Calculated properties

At the PBEsol+SOC level, FeCo7 (Pmmm) (remark: doubtful: it includes the strain energy of another functional's geometry) shows a ΔE (vs. Fm$\bar{3}$m phase) of 4.98 meV/atom.

According to HSE06+D3(BJ), C8H7ClO2Ru (P-1) (+1% biaxial strain in the (001) plane) has a calculated E$_g$ (direct) of 4.012 eV.

According to r2SCAN, NbTaMo$_2$As$_6$ (No. 8) (at p = 6 GPa) has a volume of 17.5 A^3/atom.

At the r2SCAN+rVV10 level, SO2Cl2 (Fdd2) (at 1 GPa) shows a calculated band gap of 4.66 eV.